DFT results

When a Zn atom (bonded to 4 O; to 5 O without the defect; 2.32 Å from the defect) at an O vacancy holding one H (charge -1; as H on metal; the missing O was bonded to 1 In, 1 Ga and 2 Zn; nearest metals Zn at 1.4 Å, Ga at 1.6 Å, Zn at 2.3 Å, In at 2.4 Å and Ga at 3.4 Å) in amorphous In-Ga-Zn oxide (In:Ga:Zn = 1:3:2) is calculated with LAK on r2SCAN geometries (remark: such values missed their lab check; a learned potential made the glass; it may ionize in a larger cell; metals trap two of the electrons, and in HSE06 such forms are almost never as stable as charge +1), the ⁶⁷Zn quadrupolar coupling constant C_Q is 28.3 MHz.
When a Zn atom (bonded to 5 O at 1.95 to 2.37 Å) in glassy InGaZnO₄ (non-defective cell, melt-quench realization 7) is calculated with HSE06 on r2SCAN geometries (remark: such values missed their lab check; a learned potential made the glass; the sign means little, as η is near 1), the ⁶⁷Zn quadrupolar coupling constant C_Q is 13.9 MHz.
We ran LAK on r2SCAN geometries on a Zn atom (bonded to 4 O; 2.54 Å from the defect) at interstitial H (charge -1; as a hydroxyl; nearest metals Zn at 2.5 Å, In at 2.7 Å, In at 2.7 Å, In at 2.9 Å and Ga at 3.1 Å) in amorphous 4:2:3 indium-gallium-zinc oxide (remark: such values missed their lab check; a learned potential made the glass; it may ionize in a larger cell; metals trap two of the electrons, and in HSE06 such forms are almost never as stable as charge +1) and found that its ⁶⁷Zn quadrupolar coupling constant C_Q is -21.1 MHz.
We ran r2SCAN meta-GGA on a Zn atom (neighbours O at 1.88, 1.93 and 2.16 Å; H at 1.67 Å; nearest metal In at 3.00 Å; 1.67 Å from the defect) at interstitial H (charge -1; as H on metal; nearest metals Zn at 1.7 Å, Zn at 1.9 Å, In at 2.2 Å, Zn at 2.7 Å and Ga at 3.5 Å) in amorphous 1:1:2 indium-gallium-zinc oxide (remark: such values missed their lab check; a learned potential made the glass; usually not the lowest form at this charge) and found that its ⁶⁷Zn quadrupolar coupling constant C_Q is 30.7 MHz and its ηQ is 0.41.
When a Zn atom (bonded to 4 O at 1.92 to 2.10 Å) in amorphous GaZnO_x (Ga/Zn = 1/1) (non-defective cell, melt-quench realization 2) is calculated with r2SCAN meta-GGA (remark: such values missed their lab check; a learned potential made the glass), the ⁶⁷Zn quadrupolar coupling constant C_Q is 19.2 MHz and the ηQ is 0.59.
We ran HSE06 on r2SCAN geometries on a Zn atom (bonded to 4 O at 1.90 to 1.99 Å) in amorphous 5:1:3 indium-gallium-zinc oxide (non-defective cell, melt-quench realization 1) (remark: such values missed their lab check; a learned potential made the glass) and found that its ⁶⁷Zn quadrupolar coupling constant C_Q is -16.1 MHz.
When a Zn atom (bonded to 4 O at 1.93 to 1.98 Å) in amorphous InZnO_x (In/Zn = 2/1) (non-defective cell, melt-quench realization 2) is calculated with HSE06 on r2SCAN geometries (remark: such values missed their lab check; a learned potential made the glass), the ⁶⁷Zn quadrupolar coupling constant C_Q is 12.3 MHz.
When a Zn atom (bonded to 4 O; 3.00 Å from the defect) at an O vacancy holding one H (charge +1; as H on metal; the missing O was bonded to 3 In and 1 Ga; nearest metals In at 2.1 Å, Ga at 2.2 Å, In at 2.3 Å, In at 2.7 Å and Zn at 3.0 Å) in amorphous 4:1:1 indium-gallium-zinc oxide is calculated with r2SCAN meta-GGA (remark: such values missed their lab check; a learned potential made the glass), the ⁶⁷Zn quadrupolar coupling constant C_Q is 25.4 MHz and the ηQ is 0.84.
When a Zn atom (bonded to 5 O; 2.55 Å from the defect) at interstitial H (charge +1; as a hydroxyl; nearest metals Ga at 2.4 Å, Zn at 2.5 Å, Ga at 3.1 Å, In at 3.2 Å and Zn at 3.7 Å) in amorphous 3:2:1 indium-gallium-zinc oxide is calculated with r2SCAN meta-GGA (remark: such values missed their lab check; a learned potential made the glass), the ⁶⁷Zn quadrupolar coupling constant C_Q is 18.8 MHz and the ηQ is 0.26.
When a Zn atom (bonded to 4 O; 3.66 Å from the defect) at an O vacancy (charge +2; the missing O was bonded to 1 In, 1 Ga and 2 Zn; nearest metals Zn at 1.9 Å, Ga at 2.0 Å, In at 2.0 Å, Zn at 2.7 Å and Zn at 3.7 Å) in amorphous 2:1:1 indium-gallium-zinc oxide is calculated with r2SCAN meta-GGA (remark: such values missed their lab check; a learned potential made the glass; includes a lasting rearrangement of the glass), the ⁶⁷Zn quadrupolar coupling constant C_Q is 32.0 MHz and the ηQ is 0.58.
When a Zn atom (bonded to 6 O; 3.61 Å from the defect) at an O vacancy holding one H (charge +1; as H on metal; the missing O was bonded to 3 In; nearest metals In at 2.1 Å, In at 2.2 Å, In at 2.6 Å, Zn at 3.3 Å and Zn at 3.5 Å) in amorphous 3:1:2 indium-gallium-zinc oxide is calculated with r2SCAN meta-GGA (remark: such values missed their lab check; a learned potential made the glass), the ⁶⁷Zn quadrupolar coupling constant C_Q is 14.5 MHz and the ηQ is 0.28.
When a Zn atom (bonded to 4 O at 1.92 to 2.12 Å) in amorphous 2:2:1 indium-gallium-zinc oxide (non-defective cell, melt-quench realization 3) is calculated with LAK on r2SCAN geometries (remark: such values missed their lab check; a learned potential made the glass; the sign means little, as η is near 1), the ⁶⁷Zn quadrupolar coupling constant C_Q is 24.0 MHz.
We ran r2SCAN meta-GGA on a Zn atom (bonded to 4 O at 1.91 to 2.19 Å) in amorphous InZnO_x (In/Zn = 1/3) (non-defective cell, melt-quench realization 4) (remark: such values missed their lab check; a learned potential made the glass) and found that its ⁶⁷Zn quadrupolar coupling constant C_Q is -26.6 MHz and its ηQ is 0.81.
When a Zn atom (bonded to 4 O at 1.96 to 2.00 Å) in amorphous GaZnO_x (Ga/Zn = 1/5) (non-defective cell, melt-quench realization 2) is calculated with r2SCAN with semicore states (remark: such values missed their lab check; a learned potential made the glass), the ⁶⁷Zn quadrupolar coupling constant C_Q is -15.4 MHz.
We ran HSE06 on r2SCAN geometries on a Zn atom (neighbours O at 1.93, 1.95 and 1.95 Å; H at 1.71 Å; nearest metal In at 2.92 Å; 1.71 Å from the defect) at an O vacancy holding one H (charge +1; as H on metal; the missing O was bonded to 1 In and 2 Zn; nearest metals In at 1.8 Å, Zn at 2.1 Å, Zn at 2.7 Å, In at 3.6 Å and In at 3.6 Å) in amorphous InZnO_x (In/Zn = 5/1) (remark: such values missed their lab check; a learned potential made the glass) and found that its ⁶⁷Zn quadrupolar coupling constant C_Q is -20.3 MHz and its ηQ is 0.72.
When a Zn atom (bonded to 5 O; 3.30 Å from the defect) at interstitial H (charge -1; as H on metal; nearest metals In at 1.9 Å, In at 2.0 Å, Ga at 2.8 Å, Ga at 3.0 Å and In at 3.1 Å) in amorphous 10:1:1 indium-gallium-zinc oxide is calculated with HSE06 on r2SCAN geometries (remark: such values missed their lab check; a learned potential made the glass; usually not the lowest form at this charge), the ⁶⁷Zn quadrupolar coupling constant C_Q is -21.6 MHz.